First-principles data

## Cs2Sn2Br5I (Amm2)
HSE results
formation energy per atom: -1.31 eV/atom

## Ba2Ca2Ag4As3P (Cm)
GAM results
remark: doubtful: it includes the strain energy of another functional's geometry
formation energy per atom: -0.38 eV/atom

## Re₂N (P6₃/mmc)
PET-OMat-S (machine-learned potential) results
atomic volume: 11.7 Å3/atom

## PbHfO₃ (C2/m)
GGA-PBEsol results
formation energy per atom: -2.54 eV/atom